PET-OMAD-S (machine-learned potential) predicts that orthorhombic CSi5Sn2 in No. 35 (under uniaxial strain of -3% in the [100] direction, other dimensions fixed) has an energy relative to the unstrained cell of 9.042 meV/atom and a uniaxial stress, positive in tension of -4.657 GPa.
MACE-MPA-0 (machine-learned potential) gives Zn2InAl3O8 in Cm (-4.5% biaxial strain in the (100) plane) an energy relative to the unstrained cell of 51.62 meV/atom and a mean in-plane stress, positive in tension of -18.61 GPa.
DFT (r2SCAN) predicts that monoclinic HfNiSi4Ti2 in No. 6 (+1.5% (100) biaxial strain, out-of-plane dimension fixed) (remark: doubtful) has an energy relative to the unstrained cell of 5.902 meV/atom.
SevenNet-0+D3(BJ) (machine-learned potential) gives trigonal Ga2In2Se3Te in No. 156 ([1-100]–[0001] shear strain: +2.25%) an energy relative to the unstrained cell of 0.281 meV/atom and a shear stress of 0.141 GPa.
rigid-ion Morse (force field) predicts that θ-Al2O3 (+3% biaxial strain parallel to (001)) has an energy relative to the unstrained cell of 18.27 meV/atom and a mean in-plane stress, positive in tension of 11.03 GPa.
PET-OMat-S (machine-learned potential) gives V2GeO4F2 in Pnma (+2% biaxial strain in the (100) plane, other dimensions held) an energy relative to the unstrained cell of 6.108 meV/atom and a mean in-plane stress, positive in tension of 3.942 GPa.
DFT (r2SCAN) gives monoclinic C2Si5Sn in No. 8 (-3% biaxial strain parallel to (001)) (remark: doubtful) an energy relative to the unstrained cell of 23.88 meV/atom.
PET-OMat-S (machine-learned potential) predicts that orthorhombic Pd3Sn in No. 59 (+1.6% biaxial strain parallel to (100)) has an energy relative to the unstrained cell of 5.415 meV/atom and a mean in-plane stress, positive in tension of 3.137 GPa.
DFT (PBE) predicts that RuAl2 in I4/mmm (+2% uniaxial strain along [100]) has an energy relative to the unstrained cell of 3.767 meV/atom and a uniaxial stress, positive in tension of 4.321 GPa.
DFT (PBE) gives cubic CsH4Rb3 in No. 221 (+0.75% axial strain in the [110] direction) an energy relative to the unstrained cell of -0.039 meV/atom and a uniaxial stress, positive in tension of 0.139 GPa.
PET-OMat-S (machine-learned potential) predicts that orthorhombic AsGaIn3PSb2 in No. 25 (-3% axial strain in the [001] direction) has an energy relative to the unstrained cell of 3.868 meV/atom and a uniaxial stress, positive in tension of -1.301 GPa.
MACE-MPA-0 (machine-learned potential) predicts that tetragonal CoF6K2Ni in No. 123 (+1% (001) biaxial strain, out-of-plane dimension fixed) has an energy relative to the unstrained cell of 1.222 meV/atom and a mean in-plane stress, positive in tension of 1.372 GPa.
PET-OMat-S+D3(BJ) (machine-learned potential) predicts that tetragonal GaLaO4Sr in No. 107 (+0.75% biaxial strain parallel to (110)) has an energy relative to the unstrained cell of 1.269 meV/atom and a mean in-plane stress, positive in tension of 1.981 GPa.
SevenNet-l3i5 (machine-learned potential) predicts that a 2D slab of S2Se2SnTi (isotropic in-plane strain of +3%) has an energy relative to the unstrained cell of 14.22 meV/atom and a mean in-plane stress, positive in tension of 1.815 N/m.
DFT (r2SCAN) gives monoclinic AlGa3In2Sb6 in No. 8 ([010]–[100] shear strain: +2.4%) an energy relative to the unstrained cell of 1.720 meV/atom and a shear stress of 0.712 GPa.
DFT (PBE) predicts that monoclinic La2LuO6Y in No. 6 (-2.4% axial strain in the [010] direction) has an energy relative to the unstrained cell of 0.472 meV/atom and a uniaxial stress, positive in tension of -0.231 GPa.
DFT (PBEsol) gives ferruccite (BF4Na) in No. 63 ([010]–[001] shear strain: +1.2%) an energy relative to the unstrained cell of 0.084 meV/atom and a shear stress of 0.163 GPa.
PET-MAD-S 1.6 (machine-learned potential) predicts that a 2D slab of AsBrZr (isotropic in-plane strain of +4%) has an energy relative to the unstrained cell of 23.65 meV/atom and a mean in-plane stress, positive in tension of 2.037 N/m.
DFT (PBEsol) gives m-HfO2 (+1.2% biaxial strain parallel to (001)) an energy relative to the unstrained cell of 4.177 meV/atom and a mean in-plane stress, positive in tension of 5.118 GPa.
DFT (PBE) gives PtNi4Zn5 in C2/m (+3% uniaxial strain along [100], other dimensions held) (remark: doubtful: it includes the strain energy of another functional's geometry) an energy relative to the unstrained cell of -9.256 meV/atom.
PET-MAD-S 1.6 (machine-learned potential) gives trigonal Cu6Se5Te in No. 156 (+1% biaxial strain parallel to (0001)) an energy relative to the unstrained cell of 1.618 meV/atom and a mean in-plane stress, positive in tension of 1.255 GPa.
SevenNet-0 (machine-learned potential) gives cubic perovskite CsCdF3 in Pm-3m (+2.4% shear strain between [001] and [110]) an energy relative to the unstrained cell of 0.688 meV/atom and a shear stress of 0.482 GPa.
PET-OMat-S (machine-learned potential) predicts that rhombohedral CoCu2Pt2 in No. 160 (-1.5% axial strain in the [11-20] direction) has an energy relative to the unstrained cell of 2.452 meV/atom and a uniaxial stress, positive in tension of -4.026 GPa.
MEAM (force field) gives tetragonal CoFe2Ni in No. 123 (-1% biaxial strain parallel to (001)) an energy relative to the unstrained cell of 0.701 meV/atom and a mean in-plane stress, positive in tension of -0.926 GPa.